First-principles data

When TiTaAlC (P-3m1, #164) is calculated with r2SCAN, the formation energy is -0.70 eV/atom.